Computed values

With PET-OMat-S (machine-learned potential), we obtain for Ga₆AlP₃As₄ in R3m, rhombohedral a volume of 22.5 Å³/atom.